Simulation summary

| crystal | symmetry | case | theory | remark | energy relative to the P-3m1 order with 67% unlike pairs [meV/atom] |
|---|---|---|---|---|---|
| FeMo₂ | P3̄m1 | P3̄m1 site ordering, fraction of unlike pairs = 42% | DFT-PBE | doubtful: it includes the strain energy of another functional's geometry | -30.03 |